| crystal | symmetry | system | method | remark | result |
|---|---|---|---|---|---|
| WNbTe₄ | - | two-dimensional crystal, ε_biax = +1.5% in plane | PET-OMAD-S (machine-learned potential) | - | elastic strain energy 3.918 meV atom⁻¹; avg. in-plane σ$_{2D}$ (tension > 0) 1.123 N/m |
| WMoSe$_3$Te | No. 156 | uniaxial strain ∥ [1-100]: -2.25%, transverse dimensions constant | PBE+D3(BJ) | - | elastic strain energy 6.401 meV atom⁻¹; uniaxial stress σ (positive in tension) -4.382 GPa |
| Fe$_5$Co$_3$Pt$_2$ | No. 123 | (001) biaxial strain, ε = -2% | PBEsol | doubtful | elastic strain energy 5.855 meV atom⁻¹ |
| NbNiAl$_2$ | No. 119 | (001) biaxial strain, ε = -1.5% | MACE-MPA-0 (machine-learned potential) | - | elastic strain energy 5.688 meV atom⁻¹; average in-plane normal stress (+ tensile, − compressive) -4.221 GPa |
| TiSnS$_4$ | No. 74 | under biaxial strain of -4.5% in the (001) plane, other dimensions fixed | PET-OMAD-S (machine-learned potential) | - | elastic strain energy 31.12 meV atom⁻¹; average in-plane normal stress (+ tensile, − compressive) -5.941 GPa |
| t-HfO$_2$ | - | -1% [001] uniaxial strain | PBEsol | - | elastic strain energy 1.268 meV atom⁻¹; uniaxial stress σ (positive in tension) -3.400 GPa |
| Al$_2$Se$_3$ | No. 146 | (0001) biaxial strain, ε = +0.75% | SevenNet-0 (machine-learned potential) | - | elastic strain energy 0.545 meV atom⁻¹; average in-plane normal stress (+ tensile, − compressive) 0.450 GPa |
| PtSe$_2$ | - | isolated sheet, +2.4% equibiaxial in-plane strain | revPBE | - | elastic strain energy 12.93 meV atom⁻¹; avg. in-plane σ$_{2D}$ (tension > 0) 1.888 N/m |
| ordered Ba$_{0.5}$Sr$_{0.5}$O | No. 166 | (11-20) biaxial strain, ε = -1.2% | PET-OMat-S (machine-learned potential) | - | elastic strain energy 2.734 meV atom⁻¹; average in-plane normal stress (+ tensile, − compressive) -1.844 GPa |
| HfZrTi2O8 | C222 | +4.5% biaxial strain in the (001) plane | PET-MAD-S 1.6 (machine-learned potential) | - | elastic strain energy 29.63 meV atom⁻¹; average in-plane normal stress (+ tensile, − compressive) 8.276 GPa |
| WMo$_2$Al | No. 40 | +2.4% [001] uniaxial strain | EAM (force field) | - | elastic strain energy 7.870 meV atom⁻¹; uniaxial stress σ (positive in tension) 6.434 GPa |
| SnBi$_4$Te$_7$ | No. 164 | under biaxial strain of +1.5% in the (0001) plane, other dimensions fixed | GFN1-xTB (tight binding) | - | elastic strain energy 5.394 meV atom⁻¹; average in-plane normal stress (+ tensile, − compressive) 1.821 GPa |
| β-SiC | - | (110) biaxial strain, ε = +3% | PBEsol | - | elastic strain energy 30.87 meV atom⁻¹; average in-plane normal stress (+ tensile, − compressive) 15.23 GPa |
| ordered Si$_{0.5}$Ge$_{0.5}$ | No. 44 | -1.6% [100] uniaxial strain | Tersoff (force field) | - | elastic strain energy 2.445 meV atom⁻¹; uniaxial stress σ (positive in tension) -2.282 GPa |
| alpha-quartz SiO2 | P3221 | -3% biaxial strain in the (0001) plane | MACE-MPA-0 (machine-learned potential) | - | elastic strain energy 6.741 meV atom⁻¹; average in-plane normal stress (+ tensile, − compressive) -2.798 GPa |
| Mg$_2$AsCl | No. 156 | (0001) biaxial strain, ε = -2.4% | PBE | - | elastic strain energy 9.622 meV atom⁻¹; average in-plane normal stress (+ tensile, − compressive) -2.614 GPa |
| Ti2PBr | P-6m2 | +1% biaxial strain in the (0001) plane | PET-OMAD-S (machine-learned potential) | - | elastic strain energy 1.046 meV atom⁻¹; average in-plane normal stress (+ tensile, − compressive) 0.977 GPa |
| FeCo$_2$Ni$_3$ | No. 10 | (001) biaxial strain, ε = +1% | MACE-MPA-0 (machine-learned potential) | - | elastic strain energy 2.874 meV atom⁻¹; average in-plane normal stress (+ tensile, − compressive) 4.036 GPa |
| In$_4$AsN$_3$ | No. 215 | +2.25% [111] uniaxial strain | SCAN | - | elastic strain energy 3.001 meV atom⁻¹; uniaxial stress σ (positive in tension) 3.103 GPa |
| ZrI$_4$ | No. 15 | (001) biaxial strain, ε = -0.75% | PET-OMAD-S+D3(BJ) (machine-learned potential) | - | elastic strain energy 0.452 meV atom⁻¹; average in-plane normal stress (+ tensile, − compressive) -0.296 GPa |
| Bi5SbTe6 | P3m1 | -1.5% biaxial strain in the (0001) plane | PBE+D3(BJ) | - | elastic strain energy 3.248 meV atom⁻¹; average in-plane normal stress (+ tensile, − compressive) -1.037 GPa |
| ZB InAs | - | (001) biaxial strain, ε = -1% | SevenNet-l3i5+D3(BJ) (machine-learned potential) | - | elastic strain energy 1.171 meV atom⁻¹; average in-plane normal stress (+ tensile, − compressive) -0.660 GPa |
| ordered In$_{0.4}$Ga$_{0.6}$Sb | No. 160 | (0001) biaxial strain, ε = +2% | SevenNet-l3i5 (machine-learned potential) | - | elastic strain energy 5.194 meV atom⁻¹; average in-plane normal stress (+ tensile, − compressive) 1.278 GPa |
| L10 PtPd | P4/mmm | -1.5% biaxial strain in the (001) plane, other dimensions held | MACE-MPA-0 (machine-learned potential) | - | elastic strain energy 10.13 meV atom⁻¹; average in-plane normal stress (+ tensile, − compressive) -7.334 GPa |